First-principles data

HSE06 run on N_O + F near the interface of amorphous Al2O3 on amorphous InGaZnO4, within non-crystalline InGaZnO4, 2.5 Å from interface no. 1 (remark: one site in one model; includes a wider rearrangement of the stack; an unsure charge correction; not checked against measurements) finished: binding energy (positive if bound) relative to interstitial F 6.3 Å into the amorphous InGaZnO4 (Fermi level at the VBM of amorphous InGaZnO4) = 0.56 eV, binding energy (positive if bound) relative to interstitial F 6.3 Å into the amorphous InGaZnO4 (Fermi level at mid-gap of amorphous InGaZnO4) = 0.56 eV, binding energy (positive if bound) relative to interstitial F 6.3 Å into the amorphous InGaZnO4 (Fermi level at the CBM of amorphous InGaZnO4) = 0.44 eV